DFT results

crystal, symmetry, method, bulk/shear modulus ratio, longitudinal sound velocity [km s⁻¹], transverse acoustic velocity [km s⁻¹], Debye velocity [km s⁻¹], Debye temperature θD [K], "κL,min [W m⁻¹ K⁻¹]"
Ba5Ga4Se10, "Fmm2, No. 42", r²SCAN+rVV10, 1.64, 3.56, 2.07, 2.29, 224, 0.46